Simulation summary

When VPd2Au in Cmcm, No. 63 is calculated with MS-B86bl (remark: not the ground state; doubtful: it includes the strain energy of another functional's geometry), the E_f is -0.28 eV atom⁻¹.

When Sr4PBiS in I4mm, No. 107 (at 3 GPa) is calculated with GLLB-SC, the theoretical VBM–CBM gap is 1.97 eV.